Simulation summary

According to PBE, Fe2Co2PtNi (P4mm) (+1.2% biaxial strain in the (001) plane) has a net magnetic moment μ of 1.7 Bohr magnetons per atom.